First-principles data

Formula	Case	Functional	Remark	Result
[Zr(CHO2)(OH)3(H2O)2] species in an aqueous medium	distorted octahedral, singlet, ligand bound by 1 carboxyl O; ligand, in any protonation state: formate	ωB97M-V/SMD//B3LYP-D4 with no outer waters	-	energy of the highest occupied molecular orbital -10.638 eV; LUMO eigenvalue (state may have diffuse character) 0.646 eV; continuum solvation energy -146.5 kJ mol⁻¹; molecular dipole moment 8.60 D
[Ce(C2H3O2)2(H2O)6]⁺(aq)	capped square antiprismatic, doublet, ligand bound by 3 carboxyl O; ligand, in any protonation state: acetate	ωB97M-V/SMD//B3LYP-D4 with no outer waters	-	energy of the highest occupied molecular orbital -8.780 eV; LUMO eigenvalue (state may have diffuse character) 0.360 eV; continuum solvation energy -355.2 kJ mol⁻¹; μ (center-of-mass origin) 10.64 D
aqueous [Mn(C6H4N3)(H2O)5]⁺	octahedral, sextet, ligand bound by 1 ring N; ligand, in any protonation state: benzotriazole	ωB97M-V/SMD//B3LYP-D4 with no outer waters	a structure keeps a stray imaginary mode	energy of the highest occupied molecular orbital -8.536 eV; LUMO eigenvalue (state may have diffuse character) 0.479 eV; continuum solvation energy -318.0 kJ mol⁻¹; μ (center-of-mass origin) 15.06 D
[SbCl5]²⁻ anion in water	square pyramidal, singlet	ωB97M-V/SMD//B3LYP-D4 with no outer waters	-	energy of the highest occupied molecular orbital -8.159 eV; LUMO eigenvalue (state may have diffuse character) 0.430 eV; continuum solvation energy -665.5 kJ mol⁻¹; μ (center-of-mass origin) 1.49 D
[Co(C4H4O6)(H2O)3] species in an aqueous medium	octahedral, quartet, ligand bound by 1 alcohol OH and 2 carboxyl O, protonated at alcohol O and coordinated alcohol O; ligand, in any protonation state: L-tartrate	ωB97M-V/SMD//B3LYP-D4 with no outer waters	-	energy of the highest occupied molecular orbital -9.666 eV; LUMO eigenvalue (state may have diffuse character) 0.550 eV; continuum solvation energy -300.2 kJ mol⁻¹; molecular dipole moment 25.73 D
[In(C2H6O7P2)(OH)(H2O)3] species in an aqueous medium	octahedral, singlet, ligand bound by 2 phosphoryl O, protonated at alcohol O and phosphoryl O ×2; ligand, in any protonation state: 1-hydroxyethane-1,1-diphosphonate	ωB97M-V/SMD//B3LYP-D4 with no outer waters	-	energy of the highest occupied molecular orbital -9.692 eV; LUMO eigenvalue (state may have diffuse character) 0.173 eV; continuum solvation energy -349.6 kJ mol⁻¹; molecular dipole moment 29.36 D
aqueous [TiCl2(H2O)4]⁺	octahedral, doublet	ωB97M-V/SMD//B3LYP-D4 with no outer waters	-	energy of the highest occupied molecular orbital -9.010 eV; LUMO eigenvalue (state may have diffuse character) -0.010 eV; continuum solvation energy -438.7 kJ mol⁻¹; μ (center-of-mass origin) 19.01 D
[ZrF4(H2O)4] species in an aqueous medium	eight-coordinate dodecahedral, singlet spin state	ωB97M-V/SMD//B3LYP-D4 with no outer waters	-	energy of the highest occupied molecular orbital -11.887 eV; LUMO eigenvalue (state may have diffuse character) 0.570 eV; continuum solvation energy -140.2 kJ mol⁻¹; molecular dipole moment 4.53 D
aqueous C6H20N4²⁺	singlet, protonated at amine N ×2; ligand, in any protonation state: triethylenetetramine	ωB97M-V/SMD//B3LYP-D4 with no outer waters	-	energy of the highest occupied molecular orbital -9.415 eV; LUMO eigenvalue (state may have diffuse character) 1.081 eV; continuum solvation energy -800.3 kJ mol⁻¹; μ (center-of-mass origin) 4.17 D
aqueous [Zn(C4H4O6)(OH)(H2O)3]⁻	distorted trigonal bipyramidal, singlet, ligand bound by 1 carboxyl O, protonated at alcohol O ×2; ligand, in any protonation state: L-tartrate	ωB97M-V/SMD//B3LYP-D4 with no outer waters	-	energy of the highest occupied molecular orbital -9.733 eV; LUMO eigenvalue (state may have diffuse character) 0.557 eV; continuum solvation energy -370.0 kJ mol⁻¹; μ (center-of-mass origin) 19.96 D
[Mn(NH3)2(H2O)4]²⁺ complex in water	octahedrally coordinated, sextet spin state	ωB97M-V/SMD//B3LYP-D4 with no outer waters	-	energy of the highest occupied molecular orbital -9.191 eV; LUMO eigenvalue (state may have diffuse character) 0.386 eV; continuum solvation energy -848.8 kJ mol⁻¹; μ (center-of-mass origin) 2.61 D
[Fe(C3H4N2)(OH)(H2O)4]⁺(aq)	octahedral, quintet, ligand bound by 1 ring N, protonated at ring N; ligand, in any protonation state: pyrazole	ωB97M-V/SMD//B3LYP-D4 with no outer waters	-	energy of the highest occupied molecular orbital -8.143 eV; LUMO eigenvalue (state may have diffuse character) 0.482 eV; continuum solvation energy -300.5 kJ mol⁻¹; μ (center-of-mass origin) 7.58 D
[In(C2H4NO2)(OH)(H2O)3]⁺(aq)	distorted octahedral, singlet, ligand bound by 1 amine N and 1 carboxyl O; ligand, in any protonation state: glycinate	ωB97M-V/SMD//B3LYP-D4 with no outer waters	-	energy of the highest occupied molecular orbital -10.255 eV; LUMO eigenvalue (state may have diffuse character) 0.152 eV; continuum solvation energy -407.5 kJ mol⁻¹; μ (center-of-mass origin) 7.41 D
aqueous [Ni(NH2OH)(H2O)5]²⁺	octahedral, triplet, ligand bound by 1 amine N, protonated at O on N; ligand, in any protonation state: hydroxylamine	ωB97M-V/SMD//B3LYP-D4 with no outer waters	-	energy of the highest occupied molecular orbital -10.611 eV; LUMO eigenvalue (state may have diffuse character) 0.433 eV; continuum solvation energy -885.2 kJ mol⁻¹; μ (center-of-mass origin) 4.43 D
aqueous [MoO2(C7H5O3)(OH)(H2O)]	distorted octahedral, singlet, ligand bound by 1 carboxyl O and 1 phenolic O, protonated at carboxyl O; ligand, in any protonation state: salicylate	ωB97M-V/SMD//B3LYP-D4 with no outer waters	-	energy of the highest occupied molecular orbital -8.825 eV; LUMO eigenvalue (state may have diffuse character) -0.125 eV; continuum solvation energy -121.8 kJ mol⁻¹; molecular dipole moment 13.95 D
[Co(OH)(H2O)5]⁺(aq)	spin-3/2 octahedral complex	ωB97M-V/SMD//B3LYP-D4 with no outer waters	-	energy of the highest occupied molecular orbital -9.540 eV; LUMO eigenvalue (state may have diffuse character) 0.444 eV; continuum solvation energy -363.7 kJ mol⁻¹; μ (center-of-mass origin) 7.21 D